DFT results

| crystal | symmetry | theory | mean atomic volume [Å3/atom] |
|---|---|---|---|
| PtRhGe | Pnma | r2SCAN | 14.6 |
| K<sub>3</sub>CsO<sub>2</sub> | R-3m | HSE06 | 26.2 |